{"formula": "NaLaCu2F8", "sg": "I422", "xc": "r²SCAN+U", "electrons per atom (filled shells, La 5d)": 0.9, "band centre from the valence band top (filled shells, La 5d) [eV]": -2.86, "electrons per atom (filled shells, La 4f)": 0.2, "band centre from the valence band top (filled shells, La 4f) [eV]": -2.08, "electrons per atom (filled shells, Cu 3d)": 9.1, "band centre from the valence band top (filled shells, Cu 3d) [eV]": -2.29}
{"formula": "LiAg2PuO4", "sg": "P2/m", "xc": "r²SCAN+U", "electrons per atom (filled shells, Ag 4d)": 9.7, "band centre from the valence band top (filled shells, Ag 4d) [eV]": -3.17, "electrons per atom (filled shells, Pu 6d)": 1.6, "band centre from the valence band top (filled shells, Pu 6d) [eV]": -3.91, "electrons per atom (filled shells, Pu 5f)": 4.8, "band centre from the valence band top (filled shells, Pu 5f) [eV]": -1.70}
{"formula": "SrTiVO5", "sg": "C2/c", "xc": "r²SCAN+U", "electrons per atom (filled shells, Ti 3d)": 1.9, "band centre from the valence band top (filled shells, Ti 3d) [eV]": -5.29, "electrons per atom (filled shells, V 3d)": 3.0, "band centre from the valence band top (filled shells, V 3d) [eV]": -4.46, "electrons per atom (filled shells, O 2p)": 5.0, "band centre from the valence band top (filled shells, O 2p) [eV]": -4.53}
{"formula": "C20H12O5W", "sg": "P-1", "xc": "r²SCAN+rVV10", "electrons per atom (filled shells, W 5d)": 5.0, "band centre from the valence band top (filled shells, W 5d) [eV]": -2.52, "electrons per atom (filled shells, H 1s)": 0.7, "band centre from the valence band top (filled shells, H 1s) [eV]": -6.39, "electrons per atom (filled shells, C 2p)": 2.7, "band centre from the valence band top (filled shells, C 2p) [eV]": -5.50}